Calculated properties

palladium silver antimonide (Pd$_{6}$AgSb) in P4/mmm, neutral O interstitial (O$_{\mathrm{i}}$), 32-site supercell | BEEF-vdW | N(E) within ~0.4 eV of E$_{F}$: 0.713 states/eV per atom